CuAl2 in I4/mcm, V_Al–I complex by RPBE on rescaled r2SCAN geometries (remark: not checked against measurements; the small cell strains the interstitial, raising its energy) => log10 of the vacancies per host atom needed to trap half of the I (100 °C) -37.4, log10 of the vacancies per host atom needed to trap half of the I (400 °C) -20.6, log10 of the vacancies per host atom needed to trap half of the I (800 °C) -12.9